Calculated properties

Within TASK, As on Ga's site near the interface of Al2O3 on As-terminated GaAs(001) (5.2 Å into the GaAs from interface 2, the lower As-terminated (001) face of GaAs against Al2O3, at a site bonded to 4 As) (remark: one site in one model; the same calculation in HSE06 missed its lab check) is found to have a Fermi level position above the GaAs VBM where the stable charge state changes between +2 and +1 of 0.30 eV and a Fermi level position above the GaAs VBM where the stable charge state changes between +1 and 0 of 0.65 eV.